1. cubic La3Mg (space group Fm-3m): DFT-PBE total magnetic moment per atom 0.00 μ_B/atom
2. monoclinic AuBrHg3O2 (space group Cc): r2SCAN+rVV10 total magnetic moment per atom 0.00 μ_B/atom